Calculated properties

NbP (space group No. 187) | PBEsol | density of states within about 0.4 eV of the Fermi level: 0.300 states/eV per atom
CsKPtCl3Br3 (space group No. 160) | PBE | calculated smallest direct gap: 1.667 eV